Ga2Sn2Bi (P4/mbm), (100) surface, 8.5 Å film
functional: DFT (LDA)
remark: doubtful: it includes the strain energy of another functional's geometry
surface energy per unit area: 0.50 J/m2

La2Rh (R-3m)
functional: DFT-PBEsol
remark: doubtful: it relaxed to a cell whose proportions differ from the given one's by over 8%
electronic density of states near the Fermi level (within about 0.2 eV): 1.024 states/eV per atom
average Fermi velocity: 3.780 10⁵ m/s
Hill shear modulus: 13.02 GPa
modulus of elasticity (Hill average): 33.85 GPa
elastic stiffness c11: 64.11 GPa
elastic stiffness c12: 38.13 GPa

Al6N4AsP (Cm)
functional: TM
CBM effective mass: 0.37 mₑ

Ti₂AlN MAX phase, Ga-on-Al substitution, substitution level 1/8
functional: DFT (r2SCAN)
lattice parameter along the a axis: 2.979 Å
length of lattice vector c: 13.58 Å
average distance from the dopant site to its 12 nearest neighbors: 2.894 Å
relative change in mean atomic volume: -0.155 %

Mg4Se3S (P-43m)
functional: DFT-PBEsol
cell volume per atom: 25.2 Å³/atom

Ba₂TiMnSe₆ (101̄0) surface (P3̄m1), t_film = 18.0 Å
functional: DFT (r2SCAN)
remark: not the ground state
net magnetic moment μ: 0.29 μ_B/atom

HfZr₂NbN₄ (P2/m), O-on-N substitution (next to 2 Hf, 1 Nb and 3 Zr), substitution level 1/16
functional: PBEsol+DMFT
largest lasting magnetic moment of any d shell in the paramagnetic regime: 0.157 Bohr magnetons
max. d-shell μ_inst: 1.616 Bohr magnetons

Y₃RuAl₃Sn₂ (P31m), neutral vacancy on the Y sublattice, 27 atoms/cell
functional: DFT-PBEsol
electronic density of states near the Fermi level (within about 0.4 eV): 0.483 states/eV per atom

thiogallate-type CdAl₂Se₄, Ga-on-Al substitution (site 1 of 2), substitution level 1/10
functional: DFT-PBEsol
substitution energy: 0.67 eV

Sr2SiO4 (Fddd), (010) surface, 10.2 Å film
functional: hybrid DFT (HSE06)
electron affinity (EA): 1.89 eV

Y2NiF8 (C2/m), (110) surface, 5.5 Å film
functional: DFT-PBEsol
net magnetic moment μ: 0.18 μ_B/atom

Cu₂ZnSiS₄ (Pmn2₁), Re-on-Si substitution, substitution level 1/4
functional: MACE-MPA-0 (machine-learned potential)
substitution energy: 2.42 eV

PtSeTe (P3m1), neutral Te vacancy (site 1 of 5), 45-atom cell
functional: rVV10
electronic density of states near the Fermi level (within about 0.4 eV): 0.400 states/eV per atom

Fe₄Ni (101̄1) surface (R3̄m), t_film = 6.3 Å
functional: BEEF-vdW
electronic density of states near the Fermi level (within about 0.2 eV): 1.072 states/eV per atom
spin polarization around the Fermi energy: -72.61 %
largest atomic spin magnetic moment: 2.860 Bohr magnetons

CoPd₂Al₃ (1 1 0) surface (P4/mmm), t_film = 6.2 Å
functional: PBEsol+DMFT
largest lasting magnetic moment of any d shell in the paramagnetic regime: 0.416 Bohr magnetons
max. d-shell μ_inst: 1.391 Bohr magnetons
quasiparticle mass renormalization: 1.411

MgAuZn₂ (I4/mmm), Cd-on-Zn substitution, substitution level 1/16
functional: hybrid DFT (HSE06)
substitution energy: 0.22 eV

CdSn₂I₆ (C2/m), freestanding sheet, 1-layer
functional: r2SCAN+D3(BJ)-ATM
cleavage energy: 0.15 J/m2

Ba₆RhSb₂ (P31m), neutral vacancy on the Ba sublattice (12-fold site), 27 atoms/cell
functional: DFT-PBEsol
electronic density of states near the Fermi level (within about 0.4 eV): 0.770 states/eV per atom

WCo₂Ni (1 0 0) surface (I4̄m2), t_film = 7.1 Å
functional: DFT (LDA)
work function φ: 5.04 eV

Fe2Pd3Ni3 (Pmmm), Pt substituting for Ni (site 2 of 3), 1 in 12
functional: DFT-PBEsol
substitution energy: -0.18 eV

Sr₂Pd₂Ga (1 0 0) surface (Immm), t_film = 4.3 Å
functional: DFT-PBEsol
surface energy per unit area: 0.76 J/m2

Zn₄STeSe₂ (Pm)
functional: Stillinger-Weber (force field)
bulk elastic modulus: 80 GPa

Mg₂CdZnO₄ (1 0 0) surface (I4̄2m), t_film = 11.8 Å
functional: vdW-DF2
electron affinity (EA): 6.43 eV

TaMoS₄ (Pmma), freestanding sheet, 1-layer
functional: r2SCAN+D3(BJ)
work function φ: 6.11 eV

VNi2Al (Fm-3m), (110) surface, 8.1 Å film
functional: DFT (r2SCAN)
work function φ: 4.61 eV

Zr₂ScIr₆Co₃ (C2/m)
functional: DFT (r2SCAN)
formation enthalpy: -0.54 eV per atom

KCuS (P63/mmc)
functional: RS-DDH
calculated widest DOS gap near the Fermi level EF: 1.918 eV
calculated HOMO-LUMO gap: 1.918 eV

Sc₃As₂ (0 1 0) surface (Pnma), t_film = 3.9 Å
functional: DFT (r2SCAN)
mean nearest-neighbor separation: 2.652 Å
film thickness measured between the outermost atomic centers: 2.490 Å
minimum interatomic distance: 2.629 Å

NiAl₂O₄ (I4₁/amd), Hf-on-Ni substitution, substitution level 1/4
functional: DFT-PBEsol
lattice parameter along the a axis: 5.805 Å
length of lattice vector c: 8.052 Å
average distance from the dopant site to its 4 nearest neighbors: 1.956 Å
relative change in mean atomic volume: 3.304 %

Fe3B7O13Cl (R3c), neutral B vacancy (site 2 of 3), 48-atom cell, from the pure elements
functional: DFT-PBEsol
defect formation enthalpy ΔHf: 5.26 eV

Sc3CuAl2 (P4/mmm)
functional: HSE12s
bulk elastic modulus: 83 GPa

Cu2HfSe3 (C2/m), (110) surface, 11.2 Å film
functional: DFT-PBEsol
electron affinity (EA): 4.56 eV